{"formula": "Ir₄GaGe₃", "sg": "Pm", "xc": "PBEsol with the coupling to phonons", "linear specific heat coefficient [mJ/(mol K²)]": 16.20}
{"formula": "PbAsTe", "sg": "P-3m1", "xc": "vdW-DF3-opt2", "magnetization M [μB per atom]": 0.00}
{"formula": "MgInP3O9", "sg": "P-6c2", "case": "gap: HSE06, wavelength: 589, thickness: 500", "xc": "an independent-particle absorption spectrum (r2SCAN, shifted to HSE06's gap)", "calculated offset of the absorption edge above E_g [eV]": 0.10, "index of refraction n for 589 nm light": 1.73, "birefringence (λ = 589 nm)": 0.064}
{"formula": "RbYO₂", "sg": "P6₃/mmc", "xc": "HSE06", "calculated energy band gap [eV]": 5.41}
{"formula": "Li3Cu2Be", "sg": "P4/mmm", "xc": "r2SCAN", "ΔE_f [eV/atom]": -0.01}
{"formula": "NbRh₂B₂", "sg": "P3₁", "xc": "r2SCAN", "ΔE_f [eV/atom]": -0.61}
{"formula": "NaAgSe", "sg": "Pca21", "xc": "r2SCAN", "electron density-of-states effective mass [mₑ]": 0.20, "effective electron mass m_n* in the direction of lowest mass [mₑ]": 0.18, "maximum directional electron effective mass [mₑ]": 0.23, "energy of the next band above the CBM at the same k-point, relative to the CBM [eV]": 1.29, "hole DOS mass [mₑ]": 0.85, "minimum eigenvalue of the hole effective-mass tensor [mₑ]": 0.43}
{"formula": "CsNa2PS4", "sg": "I-42m", "xc": "r2SCAN", "pressure derivative of the average refractive index (dn/dP) [10⁻³ per GPa]": 22.55, "largest stress-optical coefficient [per TPa]": 11.7, "highest AO figure of merit for longitudinal acoustic waves [10⁻¹⁵ s³/kg]": 13.42, "maximum n⁷p²/(ρv) for Brillouin scattering [10⁻⁹ m² s/kg]": 308.6}
{"formula": "NaGe3TaO9", "sg": "P-6c2", "xc": "r2SCAN+rVV10", "calculated density [g/cm^3]": 4.59, "E_coh [eV/atom]": 5.55}
{"formula": "α-tantalum oxyphosphate", "xc": "G0W0 with spin-orbit coupling", "calculated energy band gap [eV]": 6.32}
{"formula": "bismuth tantalate (BiTaO₄)", "sg": "P-1", "case": "temperature: 300", "xc": "r2SCAN", "κ_L along the highest-κ direction at 300 K (r2SCAN, BTE) [W/(m·K)]": 2.50, "average LTC at 300 K excluding isotope scattering, from r2SCAN Boltzmann transport calculations [W/(m·K)]": 2.13, "four-phonon scattering rate of heat-carrying phonons normalized to their total rate at 300 K (Boltzmann equation, r2SCAN functional) [%]": 11, "r2SCAN BTE mean free path Λ_50 at 50% thermal conductivity accumulation at 300 K [nm]": 10.2}
{"formula": "Rb₄(N₃)₃I", "sg": "P4/mbm", "xc": "r2SCAN+rVV10", "remark": "with a line 92% as strong at 171 cm⁻¹", "frequency of the most intense Raman mode in the 120–400 cm⁻¹ range [cm⁻¹]": 149}